Crystal; Space group; observed; Theory; Result
cubic perovskite lithium tantalate; -; LiTaO3 (R3c): band gap 4.6 eV; HSE06@PBE; computed bandgap 4.09 eV
rhombohedral PbFe2ZrO6; R3; -; CHGNet 0.3.0 (machine-learned potential); mean atomic volume 12.6 Å3/atom